First-principles data

Compound & Space group & Case & Theory & ΔE$_{f}$ [eV] \\
\hline
Ti2CN & P4/mmm & neutral N vacancy, 32-atom cell, from the pure elements & GGA-PBE & 2.68 \\